Q: What does DFT-PBE give for rock-salt NaCl (space group Fm-3m)?
A: The bulk modulus is 24 GPa.
In experiments on NaCl (Fm-3m), the bulk modulus is 25 GPa (halite).

Task: estimate the MACE-MPA-0 (machine-learned potential) result for the (11-20) face of Li₂IrReO₆ (space group R-3) (7.7 Å film).
Answer: γ_surf 0.9 J/m^2

Q: What does DFT-PBEsol give for the (001) face of Nb (16.5 Å film)?
A: The mean density of states in a window of roughly ±0.2 eV centred on EF is 1.253 states/eV per atom.

Task: estimate the DFT-r2SCAN result for Zr replacing Hf (6-fold site) in Hf₃Si₂ (space group P4/mbm) (8.33% Zr).
Answer: mean density of states in a window of roughly ±0.4 eV centred on EF 0.636 states/eV per atom

Task: estimate the DFT-PBE result for the (110) surface of chalcopyrite CuAlSe2 (space group I-42d) (7.9 Å film).
Answer: EA 3.7 eV

Task: estimate the DFT-PBEsol result for Ta₂MoCo (space group Fm-3m) (remark: doubtful: it includes the strain energy of another functional's geometry).
Answer: formation energy -0.1 eV atom⁻¹

Q: What does DFT-PBEsol give for P replacing S (site 1 of 3) in Cd₄ZnS₃Se₂ (space group Cm) (1 in 9)?
A: The energy of substitution is 2.3 eV.

Q: What does r2SCAN+rVV10 give for As substituting for S (site 3 of 3) in Sn2S3Se (space group P3m1) (1 in 12) (remark: doubtful)?
A: The net μ_spin per cell is 0.111 μ_B and the highest spin magnetic moment among all atomic sites is 0.031 μ_B.